formula	space group	system	method	remark	result
zircon-type HfSiO₄(110)	-	d_slab = 7.0 Å	PBE0@PBE	-	electron affinity 2.7 eV
rock-salt GeC	Fm-3m	(001) surface, 4.3 Å film	revPBE	doubtful	density of states within about 0.2 eV of the Fermi level 0.549 states/eV per atom
BaAl2Te4	I422	-	hybrid DFT (HSE06)	-	theoretical band gap 2.1 eV
SiSn	Pmma	Sb at the Si position (SbSi), doped with 6.25% antimony	DFT-PBEsol	-	lattice constant a 4.250 Å; lattice constant b 4.259 Å; lattice constant c 6.012 Å; mean distance from the doped site to its 4 nearest neighbours 2.763 Å; change in volume per atom 2.051 %